Simulation summary

According to HISS, the (10-10) surface of In2AlN3 (space group P-3m1) (13.6 Å film) has a calculated band gap of 0.0 eV. At the r2SCAN+D3(BJ)-ATM level, the (110) surface of La3CuO6 (space group P2/m) (9.5 Å film) shows a calculated band gap of 1.0 eV. According to PBEsol+DMFT, Sc4Ru3Si (space group P4/mmm, tetragonal) has a calculated band gap of 0.0 eV. At the PBEsol level, the (110) surface of Nb2MoCo (space group P4/mmm) (4.5 Å film) shows a calculated band gap of 0.0 eV. According to HSE06, Pb2HgS2I2 (space group C2/m, monoclinic) has a calculated band gap of 2.9 eV. According to HISS, the (11-20) surface of Rb4KH5 (space group R-3m) (8.3 Å film) has a calculated band gap of 3.5 eV. According to HSE06, a (110)-oriented BaCaZnAs2 surface (space group Cmc2_1, orthorhombic) (8.4 Å slab) has a calculated band gap of 1.7 eV. At the r²SCAN level, a (100)-oriented Sr2Pt2In surface (space group C2/c, monoclinic) (9.9 Å slab) shows a calculated band gap of 0.0 eV. According to LDA, a (010)-oriented Ag2SbTe2Se surface (space group Cmc2_1, orthorhombic) (10.8 Å slab) has a calculated band gap of 0.0 eV. At the LDA level, a (100)-oriented Ti4CoCu3 surface (space group I4mm, tetragonal) (10.7 Å slab) shows a calculated band gap of 0.0 eV. According to TASK, Ca2MgWN4 (space group Pmn2_1, orthorhombic) has a calculated band gap of 3.9 eV. At the HSE06 level, Zr7TaC4 (space group P3m1, trigonal) shows a calculated band gap of 0.0 eV. At the HSE06 level, NbCo (space group P2_1/m, monoclinic) shows a calculated band gap of 0.0 eV. At the rVV10 level, a sheet of TiSnPtS6 (space group Cm, monoclinic) (2-layer slab) shows a calculated band gap of 0.8 eV. According to HISS, Nb5Co6Pt (space group Immm) has a calculated band gap of 0.0 eV. At the HSE12s level, Ni6SnTe2 (space group I4mm, tetragonal) shows a calculated band gap of 0.0 eV.